First-principles data

Ru on C's site in Si2CN4 (Aea2) was studied in r2SCAN with HSE06 band edges (remark: such peaks were too low in GaN), where its vertical emission energy for radiative electron capture by the 0 state equals 1.45 eV.
Within r2SCAN with HSE06 band edges, rhodium replacing germanium in rutile GeO2 (remark: such peaks were too low in GaN) is found to have a peak emission energy E_em for hole capture at charge -1 (if radiative) of 1.65 eV.
The magnesium interstitial in ordered Ga0.25Al0.75P (P-43m) (an ordered alloy) was studied in r2SCAN with HSE06 band edges (remark: a lower state may be missing; such peaks were too low in GaN), where its peak emission energy E_em for hole capture at charge 0 (if radiative) equals 0.86 eV.
Within r2SCAN with HSE06 band edges, antimony replacing aluminum in normal spinel MgAl2O4 (remark: such peaks were too low in GaN) is found to have a peak emission energy E_em for hole capture at charge 0 (if radiative) of 2.61 eV.
Within r2SCAN with HSE06 band edges, silicon replacing lanthanum in rhombohedral LaAlO3 (R-3c) (remark: such peaks were too low in GaN; this method missed its lab check on levels) is found to have a peak emission energy E_em for hole capture at charge -1 (if radiative) of 1.92 eV.
Within r2SCAN with HSE06 band edges, the chromium interstitial in ordered In0.25Al0.75P (P-43m) (an ordered alloy) (remark: a lower state may be missing; such peaks were too low in GaN) is found to have a vertical emission energy for radiative electron capture by the +2 state of 1.82 eV.
Within r2SCAN with HSE06 band edges, the molybdenum interstitial in ordered AlSb0.125As0.875 (F-43m) (an ordered alloy) (remark: a lower state may be missing; such peaks were too low in GaN) is found to have a peak emission energy E_em for hole capture at charge 0 (if radiative) of 0.81 eV.
Within r2SCAN with HSE06 band edges, hydrogen replacing selenium in ordered ZnSe0.25S0.75 (P-43m) (an ordered alloy) (remark: such peaks were too low in GaN; this method missed its lab check on levels) is found to have a peak emission energy E_em for hole capture at charge -1 (if radiative) of 1.20 eV.
Within r2SCAN+rVV10 with HSE06 band edges, the nitrogen interstitial in 2H-MoTe2 (remark: a lower state may be missing; such peaks were too low in GaN) is found to have a vertical emission energy for radiative electron capture by the +1 state of 0.63 eV.
Within r2SCAN with HSE06 band edges, Cu on Hf's site in HfZrO4 (Cmmm) (remark: such peaks were too low in GaN; this method missed its lab check on levels) is found to have a vertical emission energy for radiative electron capture by the -1 state of 2.56 eV.
Within r2SCAN with HSE06 band edges, bismuth replacing selenium in zinc-blende ZnSe (remark: such peaks were too low in GaN; this method missed its lab check on levels) is found to have a peak emission energy E_em for hole capture at charge -1 (if radiative) of 1.01 eV.
Nitrogen replacing oxygen in rhombohedral BaTiO3 was studied in r2SCAN with HSE06 band edges (remark: a charge may not be stable; such peaks were too low in GaN; this method missed its lab check on levels), where its vertical emission energy for radiative electron capture by the 0 state equals 1.18 eV.
Rhenium replacing aluminum in ordered AlSb0.75As0.25 (P-43m) (an ordered alloy) was studied in r2SCAN+rVV10 with HSE06 band edges (remark: such peaks were too low in GaN), where its vertical emission energy for radiative electron capture by the +1 state equals 0.86 eV.
Gadolinium replacing molybdenum in 2H-MoSe2 was studied in r2SCAN+rVV10 with HSE06 band edges (remark: the carriers may be the host's own; such peaks were too low in GaN; this method missed its lab check on levels), where its vertical emission energy for radiative electron capture by the 0 state equals 1.03 eV.
Within r2SCAN with HSE06 band edges, silver replacing hafnium in zircon-type HfSiO4 (remark: such peaks were too low in GaN) is found to have a peak emission energy E_em for hole capture at charge -3 (if radiative) of 3.15 eV.
Rhenium replacing indium in ordered In0.125Al0.875N (Cm) (an ordered alloy) was studied in r2SCAN with HSE06 band edges (remark: such peaks were too low in GaN), where its peak emission energy E_em for hole capture at charge +1 (if radiative) equals 1.75 eV.
Ba on As's site in monoclinic As2Se3 (P21/c) (on the 4e site with 3 Se neighbours at a mean 2.42 Å) was studied in r2SCAN+rVV10 with HSE06 band edges (remark: such peaks were too low in GaN; this method missed its lab check on levels), where its vertical emission energy for radiative electron capture by the 0 state equals 0.69 eV.
Interstitial Zn in Mg3CdTe4 (P-43m) (an ordered alloy) was studied in r2SCAN+rVV10 with HSE06 band edges (remark: a lower state may be missing; such peaks were too low in GaN), where its peak emission energy E_em for hole capture at charge 0 (if radiative) equals 1.07 eV.
Silver replacing hafnium in 1T-HfS2 (P-3m1) was studied in r2SCAN+rVV10 with HSE06 band edges (remark: a lower state may be missing; such peaks were too low in GaN), where its peak emission energy E_em for hole capture at charge -2 (if radiative) equals 0.46 eV.
Cerium replacing aluminum in CuAu-ordered Ga0.5Al0.5As (an ordered alloy) was studied in r2SCAN with HSE06 band edges (remark: such peaks were too low in GaN; not checked against measurements), where its vertical emission energy for radiative electron capture by the +1 state equals 1.37 eV.
Within r2SCAN with HSE06 band edges, interstitial Si in MgZn7Se8 (F-43m) (an ordered alloy) (remark: a lower state may be missing; the guest may have taken a host atom's site; an unsure finite-size correction; such peaks were too low in GaN) is found to have a vertical emission energy for radiative electron capture by the +4 state of 0.75 eV.
Gold replacing aluminum in luzonite-type Ga0.75Al0.25As (an ordered alloy) was studied in r2SCAN with HSE06 band edges (remark: such peaks were too low in GaN), where its peak emission energy E_em for hole capture at charge -2 (if radiative) equals 0.73 eV.
Within r2SCAN with HSE06 band edges, beryllium replacing zirconium in t-ZrO2 (remark: such peaks were too low in GaN) is found to have a vertical emission energy for radiative electron capture by the +3 state of 2.94 eV.
Within r2SCAN+rVV10 with HSE06 band edges, copper replacing magnesium in ordered Mg0.5Zn0.5Se (P-4m2) (an ordered alloy) (remark: such peaks were too low in GaN; this method missed its lab check on levels) is found to have a vertical emission energy for radiative electron capture by the 0 state of 1.49 eV.
Bromine replacing fluorine in rutile MgF2 was studied in r2SCAN with HSE06 band edges (remark: such peaks were too low in GaN), where its vertical emission energy for radiative electron capture by the +1 state equals 5.73 eV.
Within r2SCAN with HSE06 band edges + a polaron self-interaction correction, potassium replacing beryllium in wurtzite BeO (remark: such peaks were too low in GaN; this method missed its lab check on levels) is found to have a vertical emission energy for radiative electron capture by the 0 state of 5.48 eV.
Carbon replacing aluminum in ordered Ga0.5Al0.5Sb (P-4m2) (an ordered alloy) was studied in r2SCAN+rVV10 with HSE06 band edges (remark: such peaks were too low in GaN; this method missed its lab check on levels), where its peak emission energy E_em for hole capture at charge 0 (if radiative) equals 0.59 eV.